According to ωB97X-D3(BJ), the transition state of the gas-phase ligand metathesis of Sn(C2H5)(CH3)3 with Zn(C2H5)2 yielding Sn(C2H5)2(CH3)2 and Zn(C2H5)(CH3) (singlet-state reaction) has a r_Zn–C (forming bond) of 2.11 angstrom and a Mayer bond order (MBO) of the Zn–C bond being formed of 0.67.

According to r2SCAN+rVV10, a Hf atom (bonded to 4 Br, and to 2 N of the surface) of intact adsorbed HfBr4 on amorphous Si2N2O with 1.7 NH2, 3.4 OH and 3.4 NH per nm² (coverage 0.85 per nm²) (remark: one small patch, and a learned potential made the glass; the surface is metastable, as it has a lower form) has a min. Hf-Br bond distance of 2.49 angstrom, a max. Hf-Br bond distance of 2.58 angstrom, a shortest adsorbate–surface Hf–N distance of 2.38 angstrom, a longest Hf–N bond length to the surface of 2.47 angstrom and a vertical distance above the highest heavy atom of the adsorbate-free surface of 1.4 angstrom.

According to PBEsol ΔSCF on r2SCAN+rVV10 geometries, a surface O atom (bonded to 2 Ga, and to Ga of the adsorbate; 1.7 Å below the adsorbate-free surface's top heavy atom; one of 2 alike) beside the adsorbed product of the step O-H* + O-GaMe2* → (O)2GaMe* + CH4 (earlier: GaMe3 binds at O-H and loses Me as CH4) on hydroxylated β-Ga2O3(010) surface with 5.8 terminal and 5.8 bridging OH groups per nm² (at a coverage of 0.73/nm²) (remark: its lab check passed, but had no case like this; the product may have lower forms) has an O 1s binding energy (referenced to the vacuum level of the adsorbate-free surface, calibrated to one measured line) of 535.65 eV and a ΔEB(O 1s) relative to the substrate line of -0.12 eV.

At the r2SCAN on r2SCAN+rVV10 geometries level, a C atom (in C6H16NSi; bonded to 3 H and C; one of 4 alike) of the adsorbed product of the step SiH3* → SiH2* + H* (earlier: SiH3(NiPr2) dissociates at its bond to NiPr2) on bare α-Al2O3(0001) (coverage 0.73 per nm²) (remark: the product may have lower forms) shows a Bader atomic charge q(C) in the electronic ground state of -0.04 e, a QTAIM charge of C in the presence of the core hole, including the hole's charge of -1.13 e, an extra electrons in the adsorbate's Bader volumes with the core hole relative to the ground state (overestimate of charge transfer) of 0.09 and a highest minus lowest initial-state C 1s core-level shift (CLS) among like atoms of 0.40 eV.

According to rev-vdW-DF2, CH3CH(CH3)OH adsorbed on Mo(110) precovered with 1.1 PhMe per nm² (1.75 nm² surface supercell) (remark: this method missed its lab check on clean surfaces; the clean surface's cell may differ in width) has an adsorption energy penalty vs. the clean surface (positive = weaker binding) of 0.12 eV.

At the PBEsol on HSE06 geometries level, a Ca_Y-Ca_Y pair in C-type yttrium sesquioxide (charge -1, spin 1/2, on the Y site with 6 O at a mean 2.28 Å and the Y site with 6 O at a mean 2.28 Å, about C1 symmetry, nucleus: O with 3 Y at 2.24 to 2.27 Å and 1 Ca at 2.38 Å, 2.98 Å from the atom with the most spin) (remark: this charge is never the stable one) shows an isotropic hyperfine parameter a for ¹⁷O of -3.51 MHz, an anisotropic part b of the ¹⁷O hyperfine interaction (A∥ = a_iso + 2b) of -10.4 MHz, a ¹⁷O CQ of -1.67 MHz and a local spin population from Voronoi analysis of 0.069 electrons.

At the r2SCAN level, Zn2SnO4 (P4122) with Ta on 25% of the Sn sites (3.1×10²¹ cm⁻³) (periodic array of neutral dopants, at the undoped r2SCAN lattice, site symmetry 2) (remark: not checked against measurements) shows a mean nearest-neighbour distance of tantalum of 2.014 angstrom, a shortest nearest-neighbour bond length at the tantalum atom of 1.926 angstrom, a maximum nearest-neighbor (NN) distance d_max of Ta of 2.112 angstrom, a Ta offset from the regular lattice position of 0.09 angstrom and a ⟨dNN⟩ of the replaced atom in the pure host of 2.076 angstrom.

According to RPBE on r2SCAN geometries, one impact of a neutral 25 eV Ne atom on amorphous SiO2 with 1.4 free OH per nm² (incident along the normal, on a line that passes 0.34 Å from O 0.6 Å below the top and 1.46 Å from Si 1.2 Å below the top, slab at 0 K, at the moment of the greatest force on the projectile) (remark: not checked against measurements; one trajectory, not a mean; a learned potential made the glass) has a potential energy relative to the slab at rest and the projectile at infinity of 11.79 eV.

At the r2SCAN molecular dynamics level, the recoil ejection of SiO from the surface of Si3N4 (β phase) (10-10), bare prior to replacing 2 N with 3 O (3.0 per square nanometre) (single trajectory, E_recoil = 13.9 eV, SiO with its bridging ligands kicked collectively along the outward normal, 2 Si–N + 1 Si–O + 1 O–Si bonds to the surface, Si depth 0.88 Å below the top atom, cell area 1.32 nm², 0 K, leaving fragment = kicked atoms + ligands still attached − any lost) shows a rise of the departing fragment at 7.15 fs of 0.53 angstrom, a rise of the departing fragment at 15.75 fs of 1.05 angstrom, a rise of the departing fragment at 27.02 fs of 1.55 angstrom, a rise of the departing fragment at 43.82 fs of 2.05 angstrom, a rise of the departing fragment at 63.62 fs of 2.54 angstrom and a rise of the departing fragment at 86.82 fs of 3.00 angstrom.

According to optB88-vdW//rev-vdW-DF2, HBr(ads) on the mixed Si–Ti termination of C54-TiSi2(131) (unit cell edges a < b < c) (remark: the same calculation in rev-vdW-DF2 missed its lab check; some starts fell apart, so it may be short-lived) has an adsorption energy (negative values indicate binding) of -0.71 eV.

At the PBE0-D3(BJ) on r2SCAN+rVV10 geometries level, the reaction Si-O + HCl → Si-Cl + H-O of one molecule with one Si-O bond in glassy Al2SiO5 (one typical site, d(Si–O) = 1.59 Å, ∠Si–O–Al = 143°, attacked Si coordination 4 O, leaving O coordination 1 Si + 1 Al) (remark: the same calculation in r2SCAN+rVV10 missed its lab check on reaction energies; a learned potential made the glass; the search is unsure in glasses with a metal; the molecule splits at another bond first) shows a reaction energy relative to the gas-phase molecule and the pristine glass (negative = exothermic) of 1.33 eV.

According to r2SCAN, Pd migration by the vacancy mechanism in RuSi in Pm-3m (on Ru's site, paired with a vacancy of Ru) (remark: this method missed its lab check; may not be converged with the cell's size; an upper bound) has a Q at fixed vacancy concentration of 3.54 eV.